Simulation summary

[PBEsol] ruthenium dioxide (space group P4_2/mnm), neutral interstitial C, 24-atom cell: maximum atomic displacement in the host lattice = 1.276 Å
[PBE+D3(BJ)] ordered In0.75Ga0.25Se (space group P3m1), neutral Ga interstitial, 32-atom cell: maximum atomic displacement in the host lattice = 0.206 Å
[PBEsol] CdCaO2 (space group P-4m2), neutral Li interstitial, 32-atom cell: maximum atomic displacement in the host lattice = 0.336 Å
[PBEsol] high-temperature tetragonal niobium oxyphosphate, neutral O vacancy (next to 1 Nb), 28-atom cell: maximum atomic displacement in the host lattice = 0.331 Å
[PBEsol] TaTi3Si8 (space group Cm), neutral interstitial C, 24-atom cell: maximum atomic displacement in the host lattice = 0.259 Å
[PBEsol] AgO (space group I41/a), neutral O interstitial, 32-atom cell: maximum atomic displacement in the host lattice = 0.886 Å
[PBE+D3(BJ)] PtTiSSe3 (space group P3m1), neutral interstitial H, 24-atom cell: maximum atomic displacement in the host lattice = 0.154 Å
[PBE] Si3C2Ge (space group Pmm2), neutral Si vacancy (site 3 of 4), 24-atom cell: maximum atomic displacement in the host lattice = 0.406 Å